1. Mn6Fe7 (space group I4/mmm): DFT (r2SCAN) width of the hyperbolic range of photon energy 0.00 eV, chroma C* 2, lightness L* 80, redness a* 2, yellowness b* -1, least plasma energy over polarisations 1.19 eV
2. D03 GaFe3: DFT (r2SCAN) width of the hyperbolic range of photon energy 0.00 eV, chroma C* 6, lightness L* 80, redness a* -1, yellowness b* 6, least plasma energy over polarisations 6.48 eV
3. TaCaB4 (space group P6/mmm, #191): DFT (r2SCAN) width of the hyperbolic range of photon energy 0.00 eV, chroma C* 13, lightness L* 77, redness a* -2, yellowness b* 13, least plasma energy over polarisations 3.37 eV
4. beta-MoB: DFT (r2SCAN) width of the hyperbolic range of photon energy 0.00 eV, chroma C* 5, lightness L* 80, redness a* 1, yellowness b* 4, least plasma energy over polarisations 6.12 eV
5. SnGe3 (space group P-4m2): r2SCAN+rVV10 width of the hyperbolic range of photon energy 0.00 eV, chroma C* 3, lightness L* 71, redness a* 2, yellowness b* -3, share of sunlight that a flat surface absorbs 56 %
6. Y4Ge2N (space group I4/mmm): DFT (r2SCAN) width of the hyperbolic range of photon energy 0.00 eV, chroma C* 11, lightness L* 72, redness a* -5, yellowness b* 10, least plasma energy over polarisations 2.50 eV
7. AlNi2Ho2 (space group Immm, #71): DFT (r2SCAN) width of the hyperbolic range of photon energy 0.00 eV, chroma C* 2, lightness L* 79, redness a* 0.00, yellowness b* 2, least plasma energy over polarisations 2.81 eV
8. Ag3Hf (space group P4/nmm, #129): r2SCAN+D4 width of the hyperbolic range of photon energy 0.00 eV, chroma C* 1, lightness L* 83, redness a* 0.00, yellowness b* -1, least plasma energy over polarisations 4.69 eV
9. Hf2S (space group P63/mmc, #194): DFT (r2SCAN) width of the hyperbolic range of photon energy 0.00 eV, chroma C* 3, lightness L* 75.6, redness a* 1, yellowness b* 3, least plasma energy over polarisations 2.98 eV
10. Pd3Ag5 (space group Cmmm): DFT (r2SCAN) width of the hyperbolic range of photon energy 0.00 eV, chroma C* 5, lightness L* 78, redness a* 2, yellowness b* 4, least plasma energy over polarisations 6.64 eV
11. Mn2HgTe4 (space group Fd-3m, #227): DFT (r2SCAN) width of the hyperbolic range of photon energy 0.00 eV, chroma C* 7, lightness L* 66, redness a* -7, yellowness b* 2, least plasma energy over polarisations 2.43 eV
12. TaHfC2 (space group I41/amd, #141): DFT (r2SCAN) width of the hyperbolic range of photon energy 0.00 eV, chroma C* 11, lightness L* 58, redness a* 10, yellowness b* -5, least plasma energy over polarisations 5.18 eV
13. Mg2Ni3Zn (space group R-3m): DFT (r2SCAN) width of the hyperbolic range of photon energy 0.00 eV, chroma C* 17, lightness L* 82, redness a* 2, yellowness b* 17, least plasma energy over polarisations 3.94 eV
14. Sb8Te3 (space group R-3m, #166): r2SCAN+D4 width of the hyperbolic range of photon energy 0.00 eV, chroma C* 3, lightness L* 88, redness a* 1, yellowness b* -3, share of sunlight that a flat surface absorbs 32 %
15. ReNbSi (space group Ima2, #46): DFT (r2SCAN) width of the hyperbolic range of photon energy 0.00 eV, chroma C* 3, lightness L* 80, redness a* -2, yellowness b* 2, least plasma energy over polarisations 1.56 eV
16. ZnLa4Te3 (space group Cmmm, #65): DFT (r2SCAN) width of the hyperbolic range of photon energy 0.00 eV, chroma C* 16, lightness L* 54, redness a* 16, yellowness b* -2, least plasma energy over polarisations 1.75 eV
17. SnBaSb2 (space group P21/m, #11): r2SCAN+rVV10 width of the hyperbolic range of photon energy 0.00 eV, chroma C* 3, lightness L* 77, redness a* -3, yellowness b* 0.0, share of sunlight that a flat surface absorbs 51 %
18. Zn17Mg2 (space group R-3m, #166): DFT (r2SCAN) width of the hyperbolic range of photon energy 0.00 eV, chroma C* 1, lightness L* 91.3, redness a* 0.00, yellowness b* -1, least plasma energy over polarisations 6.00 eV
19. Ti2MgN3 (space group Immm, #71): DFT (r2SCAN) width of the hyperbolic range of photon energy 0.01 eV, chroma C* 7, lightness L* 53, redness a* 0.00, yellowness b* -7, least plasma energy over polarisations 3.64 eV
20. AgIrNd2 (space group P21/m, #11): DFT (r2SCAN) width of the hyperbolic range of photon energy 0.00 eV, chroma C* 2, lightness L* 76, redness a* -1, yellowness b* -2, least plasma energy over polarisations 3.39 eV
21. Cu13Ni3 (space group Amm2, #38): DFT (r2SCAN) width of the hyperbolic range of photon energy 0.00 eV, chroma C* 5, lightness L* 85, redness a* 0.00, yellowness b* 5, least plasma energy over polarisations 5.73 eV
22. Ga3Ta5B (space group P63/mcm, #193): DFT (r2SCAN) width of the hyperbolic range of photon energy 0.00 eV, chroma C* 3, lightness L* 78, redness a* -3, yellowness b* 2, least plasma energy over polarisations 2.55 eV
23. AuNaTe (space group P63/mmc, #194): DFT (r2SCAN) width of the hyperbolic range of photon energy 0.00 eV, chroma C* 5.1, lightness L* 60, redness a* 1, yellowness b* -5, share of sunlight that a flat surface absorbs 70 %
24. HfNbN2 (space group P4/mmm): DFT (r2SCAN) width of the hyperbolic range of photon energy 0.00 eV, chroma C* 10, lightness L* 93, redness a* -1, yellowness b* 10, least plasma energy over polarisations 8.73 eV